DFT results

PBE0-D3(BJ)//ωB97X-D3(BJ) gives gaseous InH2I (name: dihydridoiodoindium) (remark: not checked against measurements; probably a little low, as the bonds to iodine come out too short) a VEA of 0.59 eV and a vertical photodetachment energy of the anion of 1.99 eV.

B2GP-PLYP-D3(BJ)//ωB97X-D3(BJ) predicts that gaseous CClI (name: chloroiodomethylene) (remark: not checked against measurements) has a VEA of 1.61 eV, an adiabatic electron affinity EA_ad of 1.97 eV and a vertical photodetachment energy of the anion of 2.22 eV.

B2GP-PLYP-D3(BJ)//ωB97X-D3(BJ) predicts that gaseous NiCl2(PH3) (name: dichloro(phosphine)nickel) (remark: not checked against measurements) has a VEA of 2.79 eV, an adiabatic electron affinity EA_ad of 3.06 eV and a vertical photodetachment energy of the anion of 3.37 eV.

PBE0-D3(BJ)//ωB97X-D3(BJ) predicts that gaseous Si(SiH3)Cl (name: chloro(silyl)silicon) (remark: not checked against measurements) has a VEA of 1.55 eV, an adiabatic electron affinity EA_ad of 1.77 eV and a vertical photodetachment energy of the anion of 1.95 eV.

CCSD(T)//ωB97X-D3(BJ) predicts that gaseous TiEtCl (name: chloro(ethyl)titanium) (remark: not checked against measurements; spin-contaminated) has a VEA of 0.66 eV.

r²SCAN-D4//ωB97X-D3(BJ) predicts that gaseous Cr(CO)3 (name: tricarbonylchromium) (remark: not checked against measurements; a ground state's spin is unsure) has a VEA of 1.42 eV, an adiabatic electron affinity EA_ad of 1.62 eV and a vertical photodetachment energy of the anion of 1.65 eV.

CCSD(T)//ωB97X-D3(BJ) predicts that gaseous CF2BrI (name: bromodifluoroiodomethane) (remark: not checked against measurements) has a VEA of 0.35 eV, an adiabatic electron affinity EA_ad of 1.47 eV and a vertical photodetachment energy of the anion of 2.58 eV.

CCSD(T)//ωB97X-D3(BJ) gives gaseous MoF4(OH) (name: tetrafluoro(hydroxo)molybdenum) (remark: not checked against measurements) a VEA of 2.32 eV, an adiabatic electron affinity EA_ad of 3.00 eV and a vertical photodetachment energy of the anion of 3.56 eV.

B2GP-PLYP-D3(BJ)//ωB97X-D3(BJ) predicts that gaseous SnClI3 (name: chlorotriiodotin) (remark: not checked against measurements; probably a little low, as the bonds to iodine come out too short) has a VEA of 1.72 eV and a vertical photodetachment energy of the anion of 3.12 eV.

PBE0-D3(BJ)//ωB97X-D3(BJ) gives gaseous ZrClI (name: chloroiodozirconium) (remark: not checked against measurements; probably a little low, as the bonds to iodine come out too short) a VEA of 1.29 eV.

CCSD(T)//ωB97X-D3(BJ) gives gaseous GeBrI3 (name: bromotriiodogermane) (remark: not checked against measurements; probably a little low, as the bonds to iodine come out too short) a VEA of 1.60 eV and a vertical photodetachment energy of the anion of 2.92 eV.

B2GP-PLYP-D3(BJ)//ωB97X-D3(BJ) predicts that gaseous InClI2 (name: chlorodiiodoindium) (remark: not checked against measurements; probably a little low, as the bonds to iodine come out too short) has a VEA of 1.20 eV and a vertical photodetachment energy of the anion of 3.15 eV.

B2GP-PLYP-D3(BJ)//ωB97X-D3(BJ) gives gaseous NiCl2(NH3) (name: amminedichloronickel) (remark: not checked against measurements) a VEA of 2.30 eV, an adiabatic electron affinity EA_ad of 2.38 eV and a vertical photodetachment energy of the anion of 2.52 eV.

B2GP-PLYP-D3(BJ)//ωB97X-D3(BJ) predicts that gaseous MoCp(CO)(NO) (name: carbonyl(cyclopentadienyl)(nitrosyl)molybdenum) (remark: not checked against measurements; spin-contaminated) has a VEA of 0.64 eV, an adiabatic electron affinity EA_ad of 1.04 eV and a vertical photodetachment energy of the anion of 2.32 eV.

PBE0-D3(BJ)//ωB97X-D3(BJ) gives gaseous AlH2Br (name: bromodihydridoaluminium) (remark: not checked against measurements) a VEA of 0.31 eV, an adiabatic electron affinity EA_ad of 0.83 eV and a vertical photodetachment energy of the anion of 1.69 eV.

r²SCAN-D4//ωB97X-D3(BJ) predicts that gaseous HfO (name: hafnium monoxide) (remark: not checked against measurements; includes a large, rough spin-orbit shift) has a VEA of 0.94 eV, an adiabatic electron affinity EA_ad of 0.99 eV and a vertical photodetachment energy of the anion of 1.09 eV.

B2GP-PLYP-D3(BJ)//ωB97X-D3(BJ) predicts that gaseous AlH2I (name: dihydridoiodoaluminium) (remark: not checked against measurements) has a VEA of 0.21 eV, an adiabatic electron affinity EA_ad of 0.81 eV and a vertical photodetachment energy of the anion of 1.67 eV.

CCSD(T)//ωB97X-D3(BJ) gives gaseous InFI2 (name: fluorodiiodoindium) (remark: not checked against measurements; probably a little low, as the bonds to iodine come out too short) a VEA of 1.17 eV and a vertical photodetachment energy of the anion of 3.15 eV.

PBE0-D3(BJ)//ωB97X-D3(BJ) predicts that gaseous Cu(O2CH)2 (name: bis(formato)copper) (remark: not checked against measurements; the double hybrid and the other functionals disagree) has a VEA of 1.32 eV, an AEA (anion rearranges) of 2.74 eV and a vertical detachment energy of the rearranged anion of 4.09 eV.

B2GP-PLYP-D3(BJ)//ωB97X-D3(BJ) gives gaseous CoF(CO) (name: carbonylfluorocobalt) (remark: not checked against measurements; the double hybrid and the other functionals disagree) a VEA of 0.43 eV and a vertical photodetachment energy of the anion of 1.02 eV.

ωB97M-V//ωB97X-D3(BJ) gives gaseous FeCl(CO)4 (name: tetracarbonylchloroiron) (remark: not checked against measurements; the double hybrid and the other functionals disagree) a VEA of 1.55 eV, an adiabatic electron affinity EA_ad of 2.27 eV and a vertical photodetachment energy of the anion of 3.25 eV.

B2GP-PLYP-D3(BJ)//ωB97X-D3(BJ) predicts that gaseous SnClI2 (name: chlorodiiodotin) (remark: not checked against measurements; probably a little low, as the bonds to iodine come out too short) has a VEA of 3.19 eV and a vertical photodetachment energy of the anion of 4.14 eV.

B2GP-PLYP-D3(BJ)//ωB97X-D3(BJ) predicts that gaseous YCp3 (name: tris(cyclopentadienyl)yttrium) (remark: not checked against measurements; an electronic state is unsure) has a VEA of -0.10 eV.

B2GP-PLYP-D3(BJ)//ωB97X-D3(BJ) gives gaseous Mo(OH)2 (name: dihydroxomolybdenum) (remark: not checked against measurements; spin-contaminated) a VEA of 0.56 eV, an adiabatic electron affinity EA_ad of 0.72 eV and a vertical photodetachment energy of the anion of 0.80 eV.